Calculated properties

| Compound | Space group | System | Method | Ionisation energy [eV] |
|---|---|---|---|---|
| ilmenite-type CuVO3 | R-3 | (0001) surface | r2SCAN+rVV10 | 4.87 |